Ru2ReGa (Fm-3m) | r2SCAN | density 13.46 g/cm3 | energy above the convex hull of competing phases 241 meV/atom | cohesive energy E_c 5.72 eV/atom
Ni2In (P63/mmc) | r2SCAN | mean atomic volume 14 Å³ per atom
CsBiTe2 (R-3m) | r²SCAN+rVV10 | theoretical direct band gap 1.61 eV
Li4MgFeN4 (Pmmn) | r2SCAN | magnetic moment 0.0 Bohr magnetons per atom
Ti3Fe8Al (P3m1) | r2SCAN | magnetic moment 1.2 Bohr magnetons per atom
FeO (P4/nmm) | PBE | E_form -0.9 eV/atom; vs measured: FeO (Fm-3m): formation enthalpy = -63.7 kcal/mol (nominal FeO)
ordered Cs1.5Na0.5Pb4O9 (P2/m) | r²SCAN+rVV10 | bulk modulus K 51 GPa
CrTi2O6 (C2/c) | PBE | theoretical energy gap 0.0 eV